Task: estimate the r2SCAN result for the (001) surface of Ba6Hf4Nb4O19 (I4/mmm).
Answer: surface energy 0.57 J/m2

Q: What does r2SCAN+rVV10 give for a (01-1)-oriented surface of In31Bi29O (P1)?
A: The surface energy is 0.44 J/m2.

Task: estimate the r2SCAN result for a (120)-oriented surface of MgZn4O5 (Pna21).
Answer: surface energy 1.23 J/m2

Task: estimate the r2SCAN result for the (111) surface of Tb2ZnS4 (Pnma).
Answer: surface energy 0.71 J/m2

Task: estimate the r2SCAN+U+rVV10 result for the (001) surface of NaCo2O4 (P21/m).
Answer: surface energy 0.80 J/m2

Task: estimate the r2SCAN+rVV10 result for a (110)-oriented surface of CaO3 (P-421m) (remark: may be polar).
Answer: surface energy 1.18 J/m2

Task: estimate the r2SCAN result for a (112)-oriented surface of BaRhPdInSn (P4/nmm).
Answer: surface energy 0.85 J/m2

Q: What does r2SCAN give for a (110)-oriented surface of MnFe2Ni (P4/mmm)?
A: The surface energy is 2.23 J/m2.

Q: What does r2SCAN give for a (0001)-oriented surface of Re3CoSi4 (R3) (non-spin-polarized)?
A: The surface energy is 2.25 J/m2.

Task: estimate the r2SCAN result for the (213) surface of VAl2Ge (I4/mmm).
Answer: surface energy 1.28 J/m2

Task: estimate the r2SCAN+U+rVV10 result for a (100)-oriented surface of In2Ti5O11 (P-1).
Answer: surface energy 0.07 J/m2

Task: estimate the r2SCAN+rVV10 result for a (130)-oriented surface of tin disulfide (SnS2) (Ibam) (remark: perhaps lowered by a distortion).
Answer: surface energy 0.13 J/m2